Relaxed structures from a DFT study of an ordered monolayer of the carboxylic acid C7HF5O2 (R-COOH → RCOO* + ½ H2, R = pentafluorophenyl) on bare Ag(111)

They can include metastable forms, forms that only their symmetry keeps from distorting, and reference structures, such as a clean host or a free molecule. Many lattices were held, and may come from another functional. Learned potentials proposed many of the starting structures, and made any amorphous part.

A slab (28 Ag, 14 C, 10 F and 4 O atoms), relaxed in rev-vdW-DF2 with the first 14 atoms held:
56
Lattice="-5.7651 -4.9927 0 1.4413 -7.4891 0 0 0 36" pbc="T T F"
Ag -4.324 -10.818 1
Ag -2.882 -8.321 1
Ag 0 -8.321 1
Ag -4.324 -5.825 1
Ag -1.441 -5.825 1
Ag -2.882 -3.328 1
Ag 0 -3.328 1
Ag -4.324 -9.153 3.354
Ag -1.441 -9.153 3.354
Ag -2.883 -6.657 3.354
Ag 0 -6.657 3.354
Ag -4.324 -4.161 3.354
Ag -1.441 -4.161 3.354
Ag 0 -1.664 3.354
Ag -2.905 -9.95 5.723
Ag -4.354 -7.478 5.746
Ag -1.47 -7.489 5.697
Ag 1.418 -7.487 5.718
Ag -2.912 -4.976 5.708
Ag -0.034 -4.979 5.704
Ag -1.454 -2.491 5.701
Ag -4.346 -10.798 8.046
Ag -0.002 -8.299 8.033
Ag -1.43 -5.826 8.004
Ag -2.931 -3.326 8.014
Ag -2.939 -8.296 8.115
Ag -4.377 -5.793 8.069
Ag -0.024 -3.353 8.083
O -2.255 -2.116 9.899
O -2.197 -6.919 9.99
O -3.922 -5.47 10.274
O -0.47 -3.445 10.341
C -2.887 -6.081 10.675
C -1.411 -2.677 10.692
F -0.127 -6.456 11.548
F -2.489 -9.394 11.928
C -2.385 -5.781 12.057
C -1.574 -2.343 12.142
C -1.039 -5.984 12.422
F -5.028 -7.772 12.612
C -1.365 -9.399 12.67
F -4.526 -4.982 12.79
C -3.229 -5.241 13.043
C -0.48 -2.372 13.022
C -0.57 -5.679 13.698
C -1.489 -8.987 13.994
F 0.725 -5.868 14.017
C -2.779 -4.946 14.327
C -0.587 -1.953 14.346
F -2.678 -8.573 14.475
C -1.443 -5.166 14.656
C -0.373 -8.997 14.833
F -5.273 -6.959 15.151
F -3.618 -4.424 15.244
F -0.992 -4.861 15.883
F -0.486 -8.58 16.103

A slab (28 Ag, 14 C, 10 F and 4 O atoms), relaxed in rev-vdW-DF2 with the first 14 atoms held:
56
Lattice="-10.089 -2.4964 0 0 -4.9927 0 0 0 36" pbc="T T F"
Ag -7.206 -5.825 1
Ag -4.324 -5.825 1
Ag -8.648 -3.328 1
Ag -5.765 -3.328 1
Ag -2.882 -3.328 1
Ag 0 -3.328 1
Ag -1.441 -0.832 1
Ag -8.648 -6.657 3.354
Ag -7.206 -4.161 3.354
Ag -4.324 -4.161 3.354
Ag -1.441 -4.161 3.354
Ag -5.765 -1.664 3.354
Ag -2.883 -1.664 3.354
Ag 0 -1.664 3.354
Ag -8.679 -5.028 5.721
Ag -5.798 -4.991 5.718
Ag -7.223 -2.512 5.716
Ag -4.351 -2.512 5.729
Ag -1.467 -2.513 5.709
Ag -0.05 -0.02 5.724
Ag -2.92 -5.005 5.755
Ag -8.683 -3.357 8.034
Ag -7.273 -5.833 8.056
Ag -4.348 -5.816 8.065
Ag -2.912 -3.356 8.087
Ag -0.016 -3.377 8.065
Ag -5.803 -3.336 8.077
Ag -1.467 -0.853 8.086
O -5.822 -5.806 9.928
O -2.208 -2.204 10.057
O -0.214 -3.266 10.304
O -5.675 -3.042 10.324
C -5.822 -1.848 10.692
C -1.229 -2.66 10.754
F -7.618 -4.824 11.734
F -2.764 -5.541 12.034
C -1.295 -2.441 12.236
C -6.03 -1.578 12.153
C -6.89 -5.557 12.599
F -9.902 -6.777 12.702
F -4.509 -3.316 12.784
C -2.072 -1.418 12.803
C -0.58 -3.253 13.133
C -5.366 -2.329 13.132
C -7.066 -5.295 13.956
C -2.147 -1.223 14.179
F -7.912 -4.317 14.357
C -0.647 -3.074 14.511
C -5.523 -2.072 14.491
F -2.905 -5.219 14.688
C -6.378 -6.045 14.907
C -1.433 -2.053 15.041
F -10.051 -6.391 15.335
F -4.848 -2.802 15.406
F -6.542 -5.791 16.214
F -1.502 -1.87 16.367

A slab (28 Ag, 14 C, 10 F and 4 O atoms), relaxed in rev-vdW-DF2 with the first 14 atoms held:
56
Lattice="-5.7651 -4.9927 0 1.4413 -7.4891 0 0 0 36" pbc="T T F"
Ag -4.324 -10.818 1
Ag -2.882 -8.321 1
Ag 0 -8.321 1
Ag -4.324 -5.825 1
Ag -1.441 -5.825 1
Ag -2.882 -3.328 1
Ag 0 -3.328 1
Ag -4.324 -9.153 3.354
Ag -1.441 -9.153 3.354
Ag -2.883 -6.657 3.354
Ag 0 -6.657 3.354
Ag -4.324 -4.161 3.354
Ag -1.441 -4.161 3.354
Ag 0 -1.664 3.354
Ag -2.904 -9.983 5.732
Ag -4.36 -7.478 5.706
Ag -1.485 -7.472 5.712
Ag 1.401 -7.464 5.685
Ag -2.91 -4.985 5.704
Ag -0.028 -4.985 5.721
Ag -1.464 -2.505 5.736
Ag -2.904 -8.288 8.032
Ag -0.061 -8.325 8.037
Ag -4.408 -5.821 7.986
Ag -4.382 -10.844 8.061
Ag -1.492 -5.828 8.075
Ag -2.909 -3.32 8.083
Ag -0.033 -3.308 8.089
O 0.702 -4.495 9.988
O -4.754 -4.958 10.111
O -2.553 -4.401 10.134
O -3.065 -8.448 10.262
C -4.034 -9.153 10.679
C -3.62 -4.83 10.686
F -0.073 -6.162 11.815
F -5.418 -6.74 11.921
C -3.961 -9.663 12.084
C -3.548 -5.238 12.127
F -2.028 -8.322 12.616
C 0.897 -5.629 12.58
F -1.694 -3.788 12.591
C -4.456 -6.166 12.671
C -2.959 -9.226 12.976
C -2.569 -4.729 12.997
C 0.974 -6.107 13.886
C -4.389 -6.57 14.003
C -2.882 -9.69 14.287
F 0.106 -7.044 14.321
C -2.483 -5.132 14.328
F -5.272 -7.465 14.491
C -3.804 -10.627 14.745
C -3.392 -6.059 14.833
F -1.915 -9.241 15.112
F -1.538 -4.611 15.137
F -3.723 -11.096 16.002
F -3.316 -6.452 16.113

A slab (32 Ag, 14 C, 10 F and 4 O atoms), relaxed in rev-vdW-DF2 with the first 16 atoms held:
60
Lattice="-11.5302 0 0 0 -4.9927 0 0 0 36" pbc="T T F"
Ag -8.648 -3.328 1
Ag -5.765 -3.328 1
Ag -2.882 -3.328 1
Ag 0 -3.328 1
Ag -10.089 -0.832 1
Ag -7.206 -0.832 1
Ag -4.324 -0.832 1
Ag -1.441 -0.832 1
Ag -10.089 -4.161 3.354
Ag -7.206 -4.161 3.354
Ag -4.324 -4.161 3.354
Ag -1.441 -4.161 3.354
Ag -8.648 -1.664 3.354
Ag -5.765 -1.664 3.354
Ag -2.883 -1.664 3.354
Ag 0 -1.664 3.354
Ag -8.657 -4.966 5.717
Ag -5.757 -4.973 5.717
Ag -2.88 -4.984 5.727
Ag -0.024 -4.987 5.737
Ag -10.093 -2.487 5.726
Ag -7.215 -2.477 5.717
Ag -4.315 -2.47 5.717
Ag -1.419 -2.491 5.737
Ag -5.758 -3.274 8.046
Ag -2.876 -3.345 8.026
Ag -10.098 -0.849 8.025
Ag -7.216 -0.777 8.046
Ag -11.514 -3.337 8.09
Ag -8.607 -3.265 8.059
Ag -4.367 -0.771 8.062
Ag -1.459 -0.841 8.092
O -10.847 -4.506 10.042
O -2.126 -2.011 10.045
O -8.806 -3.523 10.3
O -4.167 -1.03 10.303
C -9.75 -4.279 10.667
C -3.222 -1.785 10.669
F -5.437 -3.516 11.039
F -7.533 -1.018 11.035
C -3.432 -2.578 11.93
C -9.54 -0.081 11.926
C -4.519 -3.45 12.032
C -8.454 -0.955 12.026
F -11.494 -4.177 12.931
F -1.478 -1.68 12.933
C -2.52 -2.54 12.985
C -10.453 -0.047 12.98
C -4.663 -4.298 13.126
C -8.314 -1.809 13.116
F -7.292 -2.687 13.184
F -5.686 -0.182 13.196
C -2.665 -3.347 14.109
C -10.31 -0.858 14.101
C -3.734 -4.244 14.164
C -9.245 -1.758 14.153
F -1.79 -3.279 15.127
F -11.185 -0.791 15.12
F -9.114 -2.584 15.208
F -3.869 -0.07 15.225

A slab (32 Ag, 14 C, 10 F and 4 O atoms), relaxed in rev-vdW-DF2 with the first 16 atoms held:
60
Lattice="0 9.9855 0 -5.7651 0 0 0 0 36" pbc="T T F"
Ag -2.882 1.664 1
Ag 0 1.664 1
Ag -4.324 4.161 1
Ag -1.441 4.161 1
Ag -2.882 6.657 1
Ag 0 6.657 1
Ag -4.324 9.153 1
Ag -1.441 9.153 1
Ag -4.324 0.832 3.354
Ag -1.441 0.832 3.354
Ag -2.883 3.329 3.354
Ag 0 3.329 3.354
Ag -4.324 5.825 3.354
Ag -1.441 5.825 3.354
Ag -2.883 8.321 3.354
Ag 0 8.321 3.354
Ag -4.326 2.476 5.717
Ag -1.416 2.477 5.744
Ag -5.747 4.961 5.705
Ag -2.86 4.96 5.724
Ag -4.334 7.47 5.73
Ag -1.449 7.458 5.701
Ag -2.9 9.955 5.705
Ag -0.001 9.965 5.723
Ag -2.854 1.626 8.009
Ag -4.269 4.105 8.032
Ag -0.045 6.65 8.022
Ag -0.009 1.594 8.092
Ag -1.391 4.105 8.099
Ag -2.908 6.632 8.058
Ag -4.354 9.09 8.1
Ag -1.476 9.108 8.051
O -0.641 5.286 10.017
O -4.856 1.707 10.151
O -4.204 4.727 10.198
O -4.183 9.521 10.318
C -5.285 5.211 10.64
C -4.226 0.744 10.704
F -1.667 9.532 11.316
F -3.191 6.946 11.52
C -3.4 1.105 11.908
C -5.255 5.837 12
C -2.173 0.474 12.163
C -4.213 6.698 12.365
F -1.531 4.783 12.646
F -4.978 2.743 12.66
C -3.799 2.098 12.813
C -0.52 5.636 12.924
C -1.404 0.791 13.276
F -0.231 0.154 13.495
C -4.216 7.358 13.591
C -3.041 2.432 13.931
F -3.22 8.216 13.909
C -1.833 1.775 14.163
C -0.523 6.263 14.166
C -5.254 7.14 14.494
F -3.466 3.384 14.784
F -1.513 6.026 15.051
F -1.08 2.098 15.227
F -5.258 7.773 15.679

A slab (32 Ag atoms), relaxed in rev-vdW-DF2 with the first 16 atoms held:
32
Lattice="0 9.9855 0 -5.7651 0 0 0 0 36" pbc="T T F"
Ag -2.883 1.664 1
Ag 0 1.664 1
Ag -4.324 4.161 1
Ag -1.441 4.161 1
Ag -2.883 6.657 1
Ag 0 6.657 1
Ag -4.324 9.153 1
Ag -1.441 9.153 1
Ag -4.324 0.832 3.354
Ag -1.441 0.832 3.354
Ag -2.883 3.329 3.354
Ag 0 3.329 3.354
Ag -4.324 5.825 3.354
Ag -1.441 5.825 3.354
Ag -2.883 8.321 3.354
Ag 0 8.321 3.354
Ag -4.324 2.486 5.713
Ag -1.442 2.487 5.713
Ag -2.882 4.982 5.713
Ag -0.001 4.983 5.713
Ag -4.326 7.48 5.712
Ag -1.441 7.479 5.713
Ag -2.882 9.976 5.713
Ag 0 9.974 5.713
Ag -2.884 1.644 8.081
Ag -0.001 1.644 8.08
Ag -4.325 4.14 8.08
Ag -1.443 4.14 8.08
Ag -2.883 6.637 8.08
Ag -0.002 6.638 8.08
Ag -4.325 9.133 8.081
Ag -1.441 9.133 8.081

A slab (32 Ag, 14 C, 10 F and 4 O atoms), relaxed in rev-vdW-DF2 with the first 16 atoms held:
60
Lattice="0 9.9855 0 -5.7651 0 0 0 0 36" pbc="T T F"
Ag -2.882 1.664 1
Ag 0 1.664 1
Ag -4.324 4.161 1
Ag -1.441 4.161 1
Ag -2.882 6.657 1
Ag 0 6.657 1
Ag -4.324 9.153 1
Ag -1.441 9.153 1
Ag -4.324 0.832 3.354
Ag -1.441 0.832 3.354
Ag -2.883 3.329 3.354
Ag 0 3.329 3.354
Ag -4.324 5.825 3.354
Ag -1.441 5.825 3.354
Ag -2.883 8.321 3.354
Ag 0 8.321 3.354
Ag -4.315 2.456 5.719
Ag -1.448 2.483 5.712
Ag -2.88 4.982 5.719
Ag 0 4.966 5.69
Ag -4.314 7.449 5.73
Ag -1.452 7.473 5.747
Ag -2.873 9.959 5.719
Ag -0.013 9.953 5.71
Ag -5.747 1.649 8.019
Ag -4.311 4.11 8.03
Ag -1.454 4.121 8.026
Ag -5.738 6.646 8.022
Ag -4.335 9.125 8.044
Ag -2.909 1.617 8.076
Ag -2.915 6.619 8.144
Ag -1.454 9.106 8.103
O -0.639 5.277 9.864
O -1.634 1.723 10.01
O -1.179 9.501 10.341
O -2.57 6.32 10.429
C -1.21 0.726 10.7
C -1.414 5.9 10.696
F -4.559 9.575 11.742
F -4.858 4.484 11.777
C -0.636 1.089 12.038
C -0.797 6.176 12.033
C -5.208 0.512 12.49
F -2.37 2.679 12.478
C -5.387 5.522 12.458
F -2.419 7.861 12.582
C -1.211 2.084 12.839
C -1.288 7.194 12.871
C -4.721 5.889 13.622
C -4.612 0.904 13.686
C -0.637 2.481 14.042
F -3.598 5.242 13.999
C -0.622 7.578 14.033
F -3.448 0.351 14.086
C -5.213 6.929 14.407
C -5.211 1.892 14.464
F -1.219 3.435 14.799
F -1.107 8.579 14.798
F -4.564 7.295 15.524
F -4.637 2.282 15.614

A slab (20 Ag, 7 C, 5 F and 2 O atoms), relaxed in rev-vdW-DF2 with the first 10 atoms held:
34
Lattice="-7.2064 2.4964 0 0 -4.9927 0 0 0 36" pbc="T T F"
Ag -2.882 -3.328 1
Ag 0 -3.328 1
Ag -4.324 -0.832 1
Ag -1.441 -0.832 1
Ag -5.765 1.664 1
Ag -1.441 -4.161 3.354
Ag -5.765 -1.664 3.354
Ag -2.883 -1.664 3.354
Ag 0 -1.664 3.354
Ag -4.324 0.832 3.354
Ag -1.451 -2.523 5.685
Ag -5.756 -0.02 5.717
Ag -2.889 -0.034 5.71
Ag -7.191 2.453 5.713
Ag -4.34 -2.526 5.754
Ag -0.034 -3.376 7.989
Ag -2.86 -3.359 8.067
Ag -1.434 -0.864 8.062
Ag -4.283 -0.846 8.074
Ag -5.751 1.643 8.153
O -4.853 -0.86 10.241
O -6.434 0.778 10.205
C -5.92 -0.305 10.65
F -1.615 -2.723 10.928
C -0.894 -3.569 11.712
C -6.696 -1.076 11.688
C -6.056 -1.991 12.542
F -2.975 0.548 12.459
C -1.631 0.536 12.492
F -4.716 -2.052 12.618
C -0.961 -0.376 13.306
C -6.774 2.119 13.342
F -1.655 -1.252 14.054
F -6.128 1.241 14.139

A slab (20 Ag, 7 C, 5 F and 2 O atoms), relaxed in rev-vdW-DF2 with the first 10 atoms held:
34
Lattice="-7.2064 2.4964 0 0 -4.9927 0 0 0 36" pbc="T T F"
Ag -2.882 -3.328 1
Ag 0 -3.328 1
Ag -4.324 -0.832 1
Ag -1.441 -0.832 1
Ag -5.765 1.664 1
Ag -1.441 -4.161 3.354
Ag -5.765 -1.664 3.354
Ag -2.883 -1.664 3.354
Ag 0 -1.664 3.354
Ag -4.324 0.832 3.354
Ag -4.317 -2.541 5.707
Ag -1.451 -2.529 5.724
Ag -5.79 -0.029 5.71
Ag -2.886 -0.033 5.709
Ag -0.004 -0.011 5.725
Ag -4.356 -0.891 8.042
Ag -1.464 -0.839 8.028
Ag -2.935 -3.409 8.078
Ag -7.205 -0.885 8.127
Ag -5.769 1.633 8.057
O -0.678 -2.055 9.982
O -2.468 -3.393 10.36
C -1.741 -2.394 10.63
F -4.495 -2.025 11.39
C -2.178 -1.466 11.724
C -3.543 -1.301 12.022
F -7.157 1.789 12.189
C -1.276 -0.631 12.406
C -3.993 -0.356 12.939
F -5.307 -0.215 13.186
C -1.708 0.311 13.335
C -3.069 0.453 13.597
F -0.821 -3.886 13.968
F -3.49 -3.614 14.478

A slab (20 Ag, 7 C, 5 F and 2 O atoms), relaxed in rev-vdW-DF2 with the first 10 atoms held:
34
Lattice="-7.2064 2.4964 0 0 -4.9927 0 0 0 36" pbc="T T F"
Ag -2.882 -3.328 1
Ag 0 -3.328 1
Ag -4.324 -0.832 1
Ag -1.441 -0.832 1
Ag -5.765 1.664 1
Ag -1.441 -4.161 3.354
Ag -5.765 -1.664 3.354
Ag -2.883 -1.664 3.354
Ag 0 -1.664 3.354
Ag -4.324 0.832 3.354
Ag -4.335 -2.527 5.708
Ag -1.447 -2.519 5.703
Ag -5.761 -0.028 5.743
Ag -2.878 -0.034 5.72
Ag -7.199 2.456 5.708
Ag -0.054 -3.344 8.007
Ag -2.875 -3.376 8.055
Ag -4.272 -0.865 8.079
Ag -1.435 -0.873 8.105
Ag -5.757 1.585 8.095
O -5.091 -2.222 10.035
O -0.109 -4.367 10.184
C -6.118 -1.631 10.539
F -0.987 -2.406 11.639
F -3.496 -0.952 11.639
C -5.871 -0.55 11.551
C -4.576 -0.246 12.025
C -6.922 0.256 12.04
C -4.338 0.786 12.928
C -6.698 1.286 12.951
F -0.514 -0.453 13.392
F -3.091 1.046 13.358
C -5.405 1.548 13.398
F -5.186 -2.448 14.275
